Simulation summary

compound, case, functional, remark, adsorption energy before reaction (negative if bound) [eV], reaction energy (from the separated reactants to the product) [eV]
clean Si(001)-(2×1) with rebonded SB steps, "reaction AsH3(g) → AsH2* + H* (dissociative adsorption) at the two atoms of the upper terrace's last dimer (bare Si and bare Si), 4.73 nm² cell", RPBE//r²SCAN+rVV10, "not checked against measurements; the steps were kept buckled, though a level form with spins is lower in some methods", -0.36, -1.83
clean Si0.75Ge0.25(001)-2×1, "reaction BH3(g) → BH2* + H* (dissociative adsorption) at the two atoms of one dimer (bare Si and bare Si), 2.41 nm² cell", RPBE//r²SCAN+rVV10, not checked against measurements; one random arrangement of the alloy, -1.63, -1.57
"2×1-reconstructed Si0.5Ge0.5(100) surface, one Cl per dimer atom", "etch step (*Ge)(*GeCl)(*Si)SiCl + HCl(g) → (*Ge)(*Si)SiCl2 + *GeHCl (HCl breaking the Si-Ge dimer bond), 1.22 nm² cell", ωB97M-V//r²SCAN+rVV10, not checked against measurements; one random arrangement of the alloy, -0.16, -0.21
clean (10-10) face of GaN, "reaction SiH4(g) → SiH3* + H* (dissociative adsorption; SiH3 goes to the N atom and H to the Ga atom) at two top atoms that surface each other across a trough (bare Ga and bare N), 1.32 nm² cell", r²SCAN+rVV10, not checked against measurements, -0.49, -1.86